Computed values

compound & case & functional & remark & ⁶⁷Zn quadrupole coupling C_Q (eQV_zz/h) [MHz] \\
\hline
a-InGaZnO$_{4}$ obtained at a quenching rate of 270 K ps⁻¹ & Zn atom (bonded to 4 O; 2.85 Å from the defect) at an O vacancy holding one H (charge +1; as H on metal; the missing O was bonded to 2 In and 1 Ga; nearest metals Ga at 1.9 Å, In at 2.3 Å, In at 2.6 Å, Zn at 2.8 Å and In at 3.1 Å) & LAK on r2SCAN geometries & such values missed their lab check; a learned potential made the glass & 24.5 \\